* monolayer MoS2 with F_S substitutions at a density of 5.7 nm⁻², 1.40 nm^2 surface supercell: r2SCAN+rVV10 (remark: a rebuilt layer, which a real surface needn't reach; from a provisional projection) average Mo-S back-bond ICOHP before surface modification (bonds that stay intact, surface Mo that receives 1 added F) -3.46 eV, avg. ICOHP (Mo–S back bonds, intact), after modification, surface Mo bound to 1 added F -3.46 eV